DFT results

| crystal | space group | case | method | computed largest gap near EF [eV] | computed E_LUMO − E_HOMO [eV] |
|---|---|---|---|---|---|
| Ga6P5As | P31m, #157 | substitutional N on the P site (N_{P}) (site 1 of 2), site fraction 1/15 | HSE06 | 1.373 | 1.373 |